With PBE0-D3(BJ)//ωB97X-D3(BJ), we obtain for the reactant complex of the gas-phase oxidative addition MoHCp(CO)2 + H2O → MoH2Cp(OH)(CO)2 (singlet) (remark: not checked against measurements) a relative enthalpy ΔH at 298 K (isolated reactants taken as zero) of -80.2 kJ/mol.

With ωB97M-V//ωB97X-D3(BJ), we obtain for the reactant complex of the gas-phase ligand exchange TaH3Cl2 + AlH3 → TaH4Cl + AlH2Cl (singlet) (remark: not checked against measurements) a relative enthalpy ΔH at 298 K (isolated reactants taken as zero) of -142.1 kJ/mol.

Calculations on the reactant complex of the gas-phase abstraction Ir(cod)Cp + OH → Ir(cyclo[CH2CH2CHCHCH2CHCHCH])Cp + H2O (doublet; cod: 1,5-cyclooctadiene) with ωB97M-V//ωB97X-D3(BJ) (remark: not checked against measurements) yield a relative enthalpy ΔH at 298 K (isolated reactants taken as zero) of -54.4 kJ/mol.

With PBE0-D3(BJ)//ωB97X-D3(BJ), we obtain for an intermediate in the gas-phase formation of Rh(C₂H₅)(PF₃)₂ and Al(C₂H₅)₂Cl from RhCl(PF₃)₂ and Al(C₂H₅)₃ via ligand exchange (singlet state, old and new bonds both present) (remark: not checked against measurements) a relative enthalpy ΔH at 298 K (isolated reactants taken as zero) of -174.4 kJ/mol.

Calculations on the reactant complex of the gas-phase oxidative addition Ir(hfac)(CO) + HI → IrH(hfac)I(CO) (singlet; hfac: hexafluoroacetylacetonate) with PBE0-D3(BJ)//ωB97X-D3(BJ) (remark: not checked against measurements) yield a relative enthalpy ΔH at 298 K (isolated reactants taken as zero) of -138.3 kJ/mol.

With PW6B95-D3(BJ)//ωB97X-D3(BJ), we obtain for the prereaction complex for the ligand exchange Ta(CH₃)₃Cl₂(g) + SiCl(CH₃)₃(g) → Ta(CH₃)₂Cl₃(g) + Si(CH₃)₄(g) (calculated as a singlet) (remark: not checked against measurements) a relative enthalpy ΔH at 298 K (isolated reactants taken as zero) of -16.4 kJ/mol.

With r2SCAN-D4//ωB97X-D3(BJ), we obtain for the post-reaction complex of the ligand exchange RuHCl(CO)₃ + SiH₄ → RuH₂(CO)₃ + SiH₃Cl in the gas phase (calculated as a singlet) (remark: not checked against measurements) a relative enthalpy ΔH at 298 K (isolated reactants taken as zero) of -91.6 kJ/mol.

Calculations on the entrance-channel complex of the gas-phase W(CH₃)₄(OH)₂ + H₂O → W(CH₃)₃(OH)₃ + CH₄ protolysis (calculated as a singlet) with r2SCAN-D4//ωB97X-D3(BJ) (remark: not checked against measurements) yield a relative enthalpy ΔH at 298 K (isolated reactants taken as zero) of -24.3 kJ/mol.

Calculations on the RC for the gas-phase protolysis MoOCl₃ + (CH₃)₃CNH₂ → MoO((CH₃)₃CNH)Cl₂ + HCl (multiplicity: doublet) with PBE0-D3(BJ)//ωB97X-D3(BJ) (remark: not checked against measurements) yield a relative enthalpy ΔH at 298 K (isolated reactants taken as zero) of -147.7 kJ/mol.

With PBE0-D3(BJ)//ωB97X-D3(BJ), we obtain for the reactant complex of the gas-phase protolysis ZrCl4 + (CH3)2NNH2 → Zr(CH3N(CH3)NH)Cl3 + HCl (singlet) (remark: not checked against measurements) a relative enthalpy ΔH at 298 K (isolated reactants taken as zero) of -103.2 kJ/mol.

Calculations on the reactant complex of the gas-phase abstraction NbI5 + SiCl3 → NbI4 + SiCl3I (doublet) with PBE0-D3(BJ)//ωB97X-D3(BJ) (remark: not checked against measurements) yield a relative enthalpy ΔH at 298 K (isolated reactants taken as zero) of -25.7 kJ/mol.

With ωB97M-V//ωB97X-D3(BJ), we obtain for the product complex of the gas-phase ligand exchange Ta((CH3)3CN)(N(CH3)2)3 + BCl3 → Ta((CH3)3CN)(N(CH3)2)2Cl + BCl2N(CH3)2 (calculated as a singlet) (remark: not checked against measurements) a relative enthalpy ΔH at 298 K (isolated reactants taken as zero) of -276.5 kJ/mol.

With r2SCAN-D4//ωB97X-D3(BJ), we obtain for the entrance-channel complex of the gas-phase Ta(NH₂)F₄ + NH₃ → Ta(NH₂)₂F₃ + HF protolysis (calculated as a singlet) (remark: not checked against measurements) a relative enthalpy ΔH at 298 K (isolated reactants taken as zero) of -99.0 kJ/mol.

Calculations on the reactant complex of the gas-phase abstraction Ru(C6H6)(chd) + F → Ru(cyclo[CH2CHCHCHCHCH])(C6H6) + HF (doublet; chd: 1,3-cyclohexadiene) with PBE0-D3(BJ)//ωB97X-D3(BJ) (remark: not checked against measurements) yield a relative enthalpy ΔH at 298 K (isolated reactants taken as zero) of -230.9 kJ/mol.

Calculations on the entrance-channel complex of the gas-phase IrF₆ + H₂O₂ → Ir(OOH)F₅ + HF protolysis (spin multiplicity 4) with PW6B95-D3(BJ)//ωB97X-D3(BJ) (remark: not checked against measurements; strong spin-orbit coupling is left out) yield a relative enthalpy ΔH at 298 K (isolated reactants taken as zero) of -104.9 kJ/mol.

Calculations on an intermediate of the gas-phase ligand exchange Hf(CH3O)4 + SiH3N(CH3)2 → Hf(N(CH3)2)(CH3O)3 + SiH3OCH3 (singlet state, old and new bonds both present) with r2SCAN-D4//ωB97X-D3(BJ) (remark: not checked against measurements) yield a relative enthalpy ΔH at 298 K (isolated reactants taken as zero) of -52.1 kJ/mol.